We ran HSE06 on the (001) surface of MgIn2 (C2/c) (6.9 Å film) (remark: doubtful) and found that its near-Fermi-level density of states (DOS, window half-width ≈ 0.2 eV) is 0.556 states/eV per atom. We ran PBEsol on a substitutional Te impurity at the Cu site (site 2 of 2) in orthorhombic Cu3AsS4 (1 in every 12 substituted) and found that its near-Fermi-level density of states (DOS, window half-width ≈ 0.4 eV) is 0.316 states/eV per atom. When a neutral Te vacancy (site 4 of 4) in trigonal ZrPtSe2Te2 (#156) (periodic cell with 36 atoms) is calculated with r2SCAN+rVV10 (remark: doubtful), the near-Fermi-level density of states (DOS, window half-width ≈ 0.4 eV) is 0.293 states/eV per atom. We ran HSE06 on the (0001) surface of MnPt2Sn4 (R-3m) (9.1 Å film) (remark: doubtful: it includes the strain energy of another functional's geometry) and found that its surface formation energy is 0.64 J/m2. When the (11-20) facet of trigonal Ca2SnTe3 (#164) (slab thickness = 8.9 Å) is calculated with r2SCAN, the VBM depth below vacuum is 4.52 eV. When the (100) facet of tetragonal AuCuIn (#107) (slab thickness = 8.5 Å) is calculated with r2SCAN, the surface formation energy is 0.94 J/m2. When Mg2Rh3In (P4/mmm) is calculated with rev-vdW-DF2, the calculated electronic band gap is 0.00 eV. When Ag substituting for Na (site 1 of 2) in Na2Te2O7 (Imma) (1 in 8) is calculated with HSE06 (remark: doubtful), the calculated largest energy gap near the Fermi level is 1.151 eV. When the (100) surface of InGa4Sb5 (Imm2) (6.6 Å film) is calculated with HSE06, the electron affinity (EA) is 4.35 eV. We ran HISS on the (11-20) facet of trigonal CoPt2Ni2Si4 (#156) (slab thickness = 3.9 Å) and found that its calculated electronic band gap is 0.00 eV. We ran rev-vdW-DF2 on the (111) facet of cubic Mg6Ga2N (#225) (slab thickness = 14.9 Å) (remark: doubtful: it includes the strain energy of another functional's geometry) and found that its surface formation energy is 0.74 J/m2. When a neutral vanadium vacancy in monoclinic Ti2VC2 (#12) (periodic cell with 30 atoms) is calculated with HSEsol (remark: doubtful: the average over energy may be far from the value at the Fermi level itself, and can even change the other way), the near-Fermi-level density of states (DOS, window half-width ≈ 0.4 eV) is 0.365 states/eV per atom. When a neutral F interstitial defect in triclinic Pb2Cd2S3Te (#1) (32-atom simulation cell, with respect to the elemental phases) is calculated with PBEsol, the ΔE_f is -2.25 eV. We ran r2SCAN on a substitutional P impurity at the C site (next to 3 Mo and 3 Ta) in hexagonal Ta2Mo5C3N4 (#187) (8.33% P doping) and found that its cell length a is 2.930 Å, its unit-cell edge length c is 20.04 Å, its mean distance between the dopant and its 6 nearest neighbours is 2.343 Å and its relative change in volume per atom is 1.507 %. We ran r2SCAN+rVV10 on Li substituting for Cu in TiCu3 (P63/mmc) (1 in 18) and found that its near-Fermi-level density of states (DOS, window half-width ≈ 0.4 eV) is 0.821 states/eV per atom. We ran PET-MAD-S 1.6 (machine-learned potential) on tetragonal Hf5Se4 (#87) and found that its enthalpy of formation is -1.04 eV/atom. When a substitutional Zr impurity at the Hf site (8-fold site) in hexagonal Hf5Ir3 (#193) (1 in every 20 substituted) is calculated with TM (remark: doubtful: it includes the strain energy of another functional's geometry), the substitution energy E_sub is 0.14 eV. When a neutral Ca vacancy in tetragonal Ca2Mg5Y (#139) (32-atom simulation cell, with respect to the elemental phases) is calculated with LDA (remark: doubtful: it includes the strain energy of another functional's geometry), the ΔE_f is 1.66 eV. We ran SG4 on a substitutional Si impurity at the Ga site (next to 12 Ga) in cubic HfGa7 (#225) (1 in every 28 substituted) and found that its near-Fermi-level density of states (DOS, window half-width ≈ 0.4 eV) is 0.473 states/eV per atom. We ran r2SCAN on a neutral In self-interstitial in triclinic Sr8In2P (#2) (periodic cell with 33 atoms) and found that its near-Fermi-level density of states (DOS, window half-width ≈ 0.4 eV) is 0.771 states/eV per atom. We ran r2SCAN+rVV10 on TaMo11Ir4 (P1) (far pair) (remark: doubtful: it includes the strain energy of another functional's geometry) and found that its energy of the pair relative to the two isolated defects is 0.019 eV. We ran vdW-DF2 on the (010) facet of monoclinic Pb6S2SeTe3 (#12) (slab thickness = 6.6 Å) (remark: doubtful: it includes the strain energy of another functional's geometry) and found that its surface formation energy is 0.50 J/m2. When a neutral Rb vacancy in hexagonal RbScTe2 (#194) (32-atom simulation cell, with respect to the elemental phases) is calculated with r2SCAN (remark: doubtful), the ΔE_f is 2.47 eV. When monoclinic RbKSb2S4 (#5) is calculated with DD-r2SCANH, the calculated largest energy gap near the Fermi level is 3.097 eV and the calculated E_gap (HOMO-LUMO) is 3.097 eV. We ran r2SCAN-L on a substitutional Sb impurity at the S site in tetragonal Rb2TaSCl5 (#107) (1 in every 4 substituted) and found that its total spin moment per cell is 1 μ_B and its maximum spin magnetic moment on a single atom is 0.322 μ_B. When the (110) facet of chalcopyrite CdSiP2 (slab thickness = 14.0 Å) is calculated with r2SCAN+D4 (remark: doubtful: it includes the strain energy of another functional's geometry), the surface formation energy is 0.93 J/m2. When the (100) surface of MoPd2 (Cmcm) (4.1 Å film) is calculated with vdW-DF3-opt1, the near-Fermi-level density of states (DOS, window half-width ≈ 0.2 eV) is 1.476 states/eV per atom. When Ge substituting for Ga in Ga2AlAs3 (I-4m2) (under -1.2% of biaxial strain in the (001) plane, 1 in 10) is calculated with PBEsol, the substitution energy E_sub is 1.39 eV. We ran PBEsol on P substituting for Se (site 2 of 6) in a sheet of ScBi2SbSe6 (1 in 24) (remark: doubtful) and found that its total spin moment per cell is 0.292 μ_B and its maximum spin magnetic moment on a single atom is 0.035 μ_B. When the (100) facet of tetragonal Ca2Sc2Sb2P (#139) (slab thickness = 4.8 Å) is calculated with r2SCAN+SOC, the near-Fermi-level density of states (DOS, window half-width ≈ 0.2 eV) is 0.732 states/eV per atom. We ran SevenNet-l3i5 (machine-learned potential) on a neutral Pd-on-Ge antisite defect in trigonal Ca3PdGa3Ge2 (#157) (54-atom simulation cell, with respect to the elemental phases) and found that its ΔE_f is -0.26 eV. When a neutral Se vacancy (site 4 of 5) in SnGe7Se7Te (Pmm2) (32-atom cell, from the pure elements) is calculated with optPBE-vdW (remark: doubtful: it includes the strain energy of another functional's geometry), the ΔE_f is 2.22 eV.